Simulation summary

When the (101) surface of U2BiN2 in I4/mmm (11.0 Å film) is calculated with PBEsol, the density of states within about 0.2 eV of the Fermi level is 1.759 states/eV per atom, the spin polarisation near the Fermi level is 93.84 % and the largest spin moment on one atom is 1.279 μB. We ran r²SCAN on the cubic Pd2ZnIn(1 1 0) surface in Fm-3m (11.1 Å thick film) (remark: doubtful) and found that its density of states within about 0.2 eV of the Fermi level is 0.394 states/eV per atom. We ran rev-vdW-DF2 on tetragonal HfNb2CN2 in I4mm and found that its density of states within about 0.2 eV of the Fermi level is 0.296 states/eV per atom. When the (001) surface of WIr8 in I4/mmm (5.8 Å film) is calculated with PBEsol, the density of states within about 0.2 eV of the Fermi level is 1.261 states/eV per atom. We ran HSE06 on L12 ZrAl3 in Pm-3m and found that its density of states within about 0.2 eV of the Fermi level is 0.395 states/eV per atom and its mean Fermi velocity is 8.168 10⁵ m/s. We ran HSE06 on the (001) surface of V3WCr in C2/m (5.8 Å film) and found that its density of states within about 0.2 eV of the Fermi level is 0.565 states/eV per atom. When the tetragonal Mo2CoNi(1 0 0) surface in I4/mmm (5.5 Å thick film) is calculated with LDA, the density of states within about 0.2 eV of the Fermi level is 1.266 states/eV per atom, the spin polarisation near the Fermi level is -3.89 % and the largest spin moment on one atom is 0.643 μB. We ran PBEsol on the monoclinic La6Co2N(1 1 0) surface in C2/m (11.2 Å thick film) and found that its density of states within about 0.2 eV of the Fermi level is 1.022 states/eV per atom. When the (11-20) surface of LaAu4AgGa2 in R-3m (11.1 Å film) is calculated with r²SCAN (remark: doubtful), the density of states within about 0.2 eV of the Fermi level is 0.405 states/eV per atom. When the tetragonal W3Si4(1 0 0) surface in I4/mmm (4.8 Å thick film) is calculated with PBEsol, the density of states within about 0.2 eV of the Fermi level is 0.680 states/eV per atom. When the orthorhombic Sc2PtPdGa4(0 1 0) surface in Amm2 (4.2 Å thick film) is calculated with r²SCAN, the density of states within about 0.2 eV of the Fermi level is 0.646 states/eV per atom. We ran PBEsol on the (110) surface of RhPt in I41/amd (6.8 Å film) and found that its density of states within about 0.2 eV of the Fermi level is 1.760 states/eV per atom.